α-quartz SiO2 (space group P3221), P on Si's site next to interstitial H, charge 0, C1 symmetry, local vibrational mode: the highest of 6, mainly a stretch of P-H; PBEsol at r2SCAN's lattice; harmonic frequency ω 2363 cm⁻¹